Computed values

compound	case	method	remark	core-level In 3d5/2 binding energy (from the vacuum level of the adsorbate-free surface, calibrated to one measured line) [eV]
bare a-InGaZnO4 surface	surface In atom (bonded to 4 O, and to F of the adsorbate; 4.1 Å below the adsorbate-free surface's top heavy atom) beside reacted HF (split into F (on In and Zn) and H (on O)), coverage 0.86 per nm²	HSE06 ΔSCF on r²SCAN+rVV10 geometries	its lab check passed, but had no case like this; one small patch, and a learned potential made the glass; its calibration, in a metal, may not carry over; other products may be lower	450.91
dehydrated amorphous SiO2 with strained, exposed Si sites and 1.4 free OH/nm²	In atom (in C2H6In; bonded to 2 C, and to O of the surface) of reacted InMe3 (split into C2H6In (on O) and CH3 (on Si)), coverage 0.69 per nm²	r²SCAN ΔSCF on r²SCAN+rVV10 geometries	its lab check passed, but had no case like this; one small patch, and a learned potential made the glass; the surface is metastable, as it has a lower form; its calibration, in a metal, may not carry over; other products may be lower	451.07
hydroxylated bixbyite In2O3(111), with 3.4 bridging OH per nm²	surface In atom (bonded to 5 O; 1.5 Å below the adsorbate-free surface's top heavy atom) beside the adsorbed product of the step OH* + aniline → NHPh* + H2O, coverage 0.56 per nm²	r²SCAN ΔSCF on r²SCAN+rVV10 geometries	its calibration, in a metal, may not carry over; the product may have lower forms	448.52
bare (110) face of InP	surface In atom (bonded to 3 P, and to S of the adsorbate; 0.4 Å below the adsorbate-free surface's top heavy atom) beside intact adsorbed EtSH, coverage 0.68 per nm²	HSE06 ΔSCF on r²SCAN+rVV10 geometries	its lab check passed, but had no case like this; its calibration, in a metal, may not carry over	449.28